{"formula": "tetragonal YbOs₂Si₂", "sg": "I4/mmm, #139", "xc": "r2SCAN", "maximum local magnetic moment [Bohr magnetons]": 0.26, "saturation magnetic polarisation J_s [T]": 0.00, "magnitude of the spin polarization at the Fermi level [%]": 0.0, "energy of the lowest non-ferromagnetic order relative to the ferromagnetic state [meV per magnetic atom]": 0.0}
{"formula": "tetragonal V₂RuB₂", "sg": "P4/mbm, #127", "xc": "r2SCAN", "maximum local magnetic moment [Bohr magnetons]": 0.25, "saturation magnetic polarisation J_s [T]": 0.16, "magnitude of the spin polarization at the Fermi level [%]": 5, "energy of the lowest non-ferromagnetic order relative to the ferromagnetic state [meV per magnetic atom]": 1}
{"formula": "rhombohedral CrCm₆O₁₂", "sg": "R3̄, #148", "xc": "r2SCAN", "maximum local magnetic moment [Bohr magnetons]": 6.09, "saturation magnetic polarisation J_s [T]": 1.83, "magnitude of the spin polarization at the Fermi level [%]": 100, "energy of the lowest non-ferromagnetic order relative to the ferromagnetic state [meV per magnetic atom]": 16}
{"formula": "hexagonal VCrC₂", "sg": "P6₃/mmc, #194", "xc": "r2SCAN", "maximum local magnetic moment [Bohr magnetons]": 1.26, "saturation magnetic polarisation J_s [T]": 0.00, "magnitude of the spin polarization at the Fermi level [%]": 0.0, "energy of the lowest non-ferromagnetic order relative to the ferromagnetic state [meV per magnetic atom]": -37.7}
{"formula": "tetragonal FeCoNi₂Al₄", "sg": "P4/mmm, #123", "xc": "r2SCAN", "maximum local magnetic moment [Bohr magnetons]": 2.08, "saturation magnetic polarisation J_s [T]": 0.43}
{"formula": "Tl2V2Br5F", "sg": "P-1", "xc": "r2SCAN+U+rVV10", "maximum local magnetic moment [Bohr magnetons]": 2.52, "saturation magnetic polarisation J_s [T]": 0.00, "energy of the lowest non-ferromagnetic order relative to the ferromagnetic state [meV per magnetic atom]": -84}
{"formula": "SrMn2NiAs2", "sg": "P2/c", "xc": "r2SCAN", "maximum local magnetic moment [Bohr magnetons]": 3.72, "saturation magnetic polarisation J_s [T]": 0.00, "magnitude of the spin polarization at the Fermi level [%]": 0.0, "energy of the lowest non-ferromagnetic order relative to the ferromagnetic state [meV per magnetic atom]": -126}
{"formula": "rhombohedral Mn₆P₂Se₃", "sg": "R3m, #160", "xc": "r2SCAN+rVV10", "maximum local magnetic moment [Bohr magnetons]": 4.34, "saturation magnetic polarisation J_s [T]": 0.00, "energy of the lowest non-ferromagnetic order relative to the ferromagnetic state [meV per magnetic atom]": -231}